DFT results

## monoclinic NdSr3O4 (P2/c, #13)
r2SCAN+rVV10 results
polarization contrast in reflectance at 633 nm: 36 points
mean interband contribution to Im ε between 800 and 2500 nm: 3.0
mean absorption cross section per unit volume of a small sphere in water at wavelengths from 700 to 1350 nm: 47.1 μm² per μm³
mean absorption cross section per unit volume of a small sphere in water at wavelengths from 400 to 700 nm: 7.1 μm² per μm³

## cubic Hf12MgLi3N16 (Im-3m, #229)
r2SCAN results
polarization contrast in reflectance at 633 nm: 0 points
mean interband contribution to Im ε between 800 and 2500 nm: 0.3
mean absorption cross section per unit volume of a small sphere in water at wavelengths from 700 to 1350 nm: 34.6 μm² per μm³
mean absorption cross section per unit volume of a small sphere in water at wavelengths from 400 to 700 nm: 12.6 μm² per μm³

## cubic WKO3 (Pm-3m, #221)
r2SCAN results
polarization contrast in reflectance at 633 nm: 0 points

## tetragonal YCaTe2 (P4/mmm, #123)
r2SCAN results
polarization contrast in reflectance at 633 nm: 2 points
mean interband contribution to Im ε between 800 and 2500 nm: 1.0
mean absorption cross section per unit volume of a small sphere in water at wavelengths from 700 to 1350 nm: 28.9 μm² per μm³
mean absorption cross section per unit volume of a small sphere in water at wavelengths from 400 to 700 nm: 4.6 μm² per μm³

## tetragonal ZrSc11O16 (I4/mmm, #139)
r2SCAN results
polarization contrast in reflectance at 633 nm: 2 points
mean interband contribution to Im ε between 800 and 2500 nm: 19.2
mean absorption cross section per unit volume of a small sphere in water at wavelengths from 700 to 1350 nm: 26.2 μm² per μm³
mean absorption cross section per unit volume of a small sphere in water at wavelengths from 400 to 700 nm: 33.5 μm² per μm³

## orthorhombic Re2CuO6 (Immm, #71)
r2SCAN results
polarization contrast in reflectance at 633 nm: 21 points
mean interband contribution to Im ε between 800 and 2500 nm: 18.9
mean absorption cross section per unit volume of a small sphere in water at wavelengths from 700 to 1350 nm: 11.0 μm² per μm³
mean absorption cross section per unit volume of a small sphere in water at wavelengths from 400 to 700 nm: 43.3 μm² per μm³

## monoclinic Zr4Hf8MgLi3N16 (C2/m, #12)
r2SCAN results
polarization contrast in reflectance at 633 nm: 4 points
mean interband contribution to Im ε between 800 and 2500 nm: 0.6
mean absorption cross section per unit volume of a small sphere in water at wavelengths from 700 to 1350 nm: 35.6 μm² per μm³
mean absorption cross section per unit volume of a small sphere in water at wavelengths from 400 to 700 nm: 8.9 μm² per μm³

## LiBaO (P4/nmm)
r2SCAN results
polarization contrast in reflectance at 633 nm: 4 points
redness minus yellowness (a* − b*): 27

## rhombohedral Pd4Mg4LiGeSb3 (R3m, #160)
r2SCAN+rVV10 results
polarization contrast in reflectance at 633 nm: 6 points
redness minus yellowness (a* − b*): 67

## trigonal PdCa8Ba (P-31m, #162)
r2SCAN results
polarization contrast in reflectance at 633 nm: 3 points
mean interband contribution to Im ε between 800 and 2500 nm: 32.2
mean absorption cross section per unit volume of a small sphere in water at wavelengths from 700 to 1350 nm: 6.1 μm² per μm³
mean absorption cross section per unit volume of a small sphere in water at wavelengths from 400 to 700 nm: 67.5 μm² per μm³

## trigonal MgLiO (P-3m1, #164)
r2SCAN results
polarization contrast in reflectance at 633 nm: 61 points
redness minus yellowness (a* − b*): -17

## tetragonal NbSr2O4 (I4/mmm, #139), wavelength: 633, thickness: 10
PBEsol results
polarization contrast in reflectance at 633 nm: 6 points

## orthorhombic Ta2CaNaO6 (Pmn21, #31)
r2SCAN results
polarization contrast in reflectance at 633 nm: 4 points
mean interband contribution to Im ε between 800 and 2500 nm: 0.6
mean absorption cross section per unit volume of a small sphere in water at wavelengths from 700 to 1350 nm: 41.8 μm² per μm³
mean absorption cross section per unit volume of a small sphere in water at wavelengths from 400 to 700 nm: 2.8 μm² per μm³

## monoclinic Nd2La2O5 (C2/m, #12)
r2SCAN results
polarization contrast in reflectance at 633 nm: 17 points
mean interband contribution to Im ε between 800 and 2500 nm: 12.7
mean absorption cross section per unit volume of a small sphere in water at wavelengths from 700 to 1350 nm: 25.1 μm² per μm³
mean absorption cross section per unit volume of a small sphere in water at wavelengths from 400 to 700 nm: 17.9 μm² per μm³

## orthorhombic Ta2NdO6 (Pmma, #51)
r2SCAN results
polarization contrast in reflectance at 633 nm: 13 points

## trigonal Y5SrP2S4 (P-3m1, #164)
r2SCAN results
polarization contrast in reflectance at 633 nm: 18 points
mean interband contribution to Im ε between 800 and 2500 nm: 14.9
mean absorption cross section per unit volume of a small sphere in water at wavelengths from 700 to 1350 nm: 35.2 μm² per μm³
mean absorption cross section per unit volume of a small sphere in water at wavelengths from 400 to 700 nm: 10.5 μm² per μm³

## rhombohedral Hf31C16N16 (R3m, #160), wavelength: 633, thickness: 10
r2SCAN results
polarization contrast in reflectance at 633 nm: 7 points
redness minus yellowness (a* − b*): 0.0

## rock-salt HfN (Fm-3m)
r2SCAN results
polarization contrast in reflectance at 633 nm: 0 points
mean interband contribution to Im ε between 800 and 2500 nm: 1.5
mean absorption cross section per unit volume of a small sphere in water at wavelengths from 700 to 1350 nm: 0.5 μm² per μm³
mean absorption cross section per unit volume of a small sphere in water at wavelengths from 400 to 700 nm: 66.1 μm² per μm³

## orthorhombic Nb2Ta4Ba5CsO18 (Pmmm, #47)
r2SCAN results
polarization contrast in reflectance at 633 nm: 7 points
redness minus yellowness (a* − b*): 42

## cubic NbSrO3
r2SCAN results
polarization contrast in reflectance at 633 nm: 0 points

## NdHf3S6 (I41/amd)
r2SCAN+rVV10 results
polarization contrast in reflectance at 633 nm: 0 points
mean interband contribution to Im ε between 800 and 2500 nm: 13.9
mean absorption cross section per unit volume of a small sphere in water at wavelengths from 700 to 1350 nm: 26.2 μm² per μm³
mean absorption cross section per unit volume of a small sphere in water at wavelengths from 400 to 700 nm: 11.3 μm² per μm³

## rhombohedral Hf2YCaN4 (R-3m, #166)
r2SCAN results
polarization contrast in reflectance at 633 nm: 40 points
mean interband contribution to Im ε between 800 and 2500 nm: 11.7
mean absorption cross section per unit volume of a small sphere in water at wavelengths from 700 to 1350 nm: 29.9 μm² per μm³
mean absorption cross section per unit volume of a small sphere in water at wavelengths from 400 to 700 nm: 7.1 μm² per μm³

## orthorhombic HfEr4As2Se2S (Immm, #71)
r2SCAN+rVV10 results
polarization contrast in reflectance at 633 nm: 9 points
redness minus yellowness (a* − b*): 7.0

## tetragonal SrLiO (P4/nmm, #129)
r2SCAN results
polarization contrast in reflectance at 633 nm: 20 points
redness minus yellowness (a* − b*): 33